First-principles data

ωB97M-V//ωB97X-D3(BJ) gives gaseous In(NEtMe)2 (name: bis(ethylmethylamido)indium) (remark: not checked against measurements) an EA (vertical) of 1.45 eV, an adiabatic EA of 2.00 eV and an anion vertical detachment energy of 2.31 eV.